Computed values

At the rev-vdW-DF2//PBE0-D3(BJ) level, the gas-phase reaction Co(acac)2 → Co(acac) + acac (acac: acetylacetonate) (remark: not checked against measurements) shows a molar enthalpy of reaction at 298 K of 390.7 kJ mol⁻¹. At the rev-vdW-DF2//PBE0-D3(BJ) level, the gas-phase reaction Al(CH3)ClI → Al(CH3)Cl + I (remark: not checked against measurements) shows a molar enthalpy of reaction at 298 K of 326.0 kJ mol⁻¹.